Simulation summary

With DFT (r2SCAN), we obtain for Ag$_2$KPS$_4$ (I$\bar{4}$2m) (remark: signs depend on the cell's orientation) a d$_{14}$ of -4.1 pC/N and a d$_{36}$ of -4.8 pC/N.
Calculations on W$_2$OF$_8$ (P1) with r²SCAN+U+rVV10 and HSE06 (remark: signs depend on the cell's orientation) yield a d$_{11}$ of -0.5 pC/N, a d$_{12}$ of 0.5 pC/N, a d$_{13}$ of 0.2 pC/N, a d$_{14}$ of -0.3 pC/N, a d$_{15}$ of 1.1 pC/N and a d$_{16}$ of 0.8 pC/N.
Calculations on Al4CON2 (I-42m) with DFT (r2SCAN) (remark: signs depend on the cell's orientation) yield a d$_{14}$ of -2.2 pC/N and a d$_{36}$ of -1.9 pC/N.
With r²SCAN+rVV10 and r²SCAN, we obtain for Au$_2$Se$_3$O$_{10}$ (Cmc2$_1$) (remark: signs depend on the cell's orientation) a d$_{15}$ of 11.9 pC/N, a d$_{24}$ of 37.3 pC/N, a d$_{31}$ of -1.1 pC/N, a d$_{32}$ of -0.4 pC/N and a d$_{33}$ of 8.6 pC/N.